DFT results

tetragonal MnCo2Sn (P4/mmm) was studied in LDA, where its magnetization M equals 1.24 μB per atom. Experimentally, MnCo2Sn (Fm-3m) has a saturation moment per atom of 1.27 μB.
Within HSE06, trigonal YLu (P-3m1) (2 + 2 superlattice) is found to have a Debye temperature ΘD from the average sound velocity of 200.4 K.